Calculated properties

Crystal; System; Method; Remark; Result
the reaction Ru(acac)2(CO)2* + H* → Ru(acac)(CO)2* + Hacac* on Al-terminated RuAl(100) precovered with 11.2 H per nm²; 1.61 nm² cell, Hacac: acetylacetone (enol), acac: acetylacetonate; rev-vdW-DF2; "the barrier may be too low, as DFT didn't follow the whole path; DFT didn't follow the whole path"; "Ru-O separation at the saddle point for the dissociating bond 2.40 angstrom; transition-state O–H distance for the bond being formed 1.35 angstrom; imaginary frequency of the transition state (magnitude, rigid slab) 1502 1/cm; net charge on the adsorbate at the saddle point (Bader partitioning) -3.28 e; zero-point vibrational energy correction to the forward reaction barrier -0.07 eV"
Ru(acac)3* → Ru(acac)2* + acac* on Al-precovered Ru(10-15) (5.9 Al/nm²); 1.69 nm² cell, acac: acetylacetonate; rev-vdW-DF2; a lower path, on which other bonds change too, may exist; "Ru-O separation at the saddle point for the dissociating bond 2.35 angstrom; imaginary frequency of the transition state (magnitude, rigid slab) 144 1/cm; net charge on the adsorbate at the saddle point (Bader partitioning) -2.17 e; zero-point vibrational energy correction to the forward reaction barrier -0.08 eV"